DFT results

formula & case & functional & remark & soft-mode frequency along a [cm-1] & soft-mode frequency along b [cm-1] & soft-mode frequency along c [cm-1] & soft-mode share of the ionic permittivity along a & soft-mode share of the ionic permittivity along b & soft-mode share of the ionic permittivity along c \\
\hline
a (100) superlattice of rutile TiO2 and SiO2 & 1 and 1 cation planes in turn, stress-free, space group Cmmm, the ideal rutile cell's axes & GGA-PBEsol & the same calculation in r2SCAN+rVV10 missed its lab check; undoped rutile TiO2 comes out much too soft & 253 & 253 & 71 & 0.57 & 0.57 & 0.97 \\
perovskite SrTiO3 & (111) film at 0% biaxial strain, space group P-1, pseudocubic axes a ≤ b ≤ c & LDA & the same calculation in r2SCAN+rVV10 missed its lab check; functionals disagree on whether it's polar; r2SCAN+rVV10 missed a lab check of how strain shifts anatase's soft mode; omits the quantum motion that keeps real SrTiO3 non-polar & 41 & 41 & 81 & 0.53 & 0.71 & 0.87 \\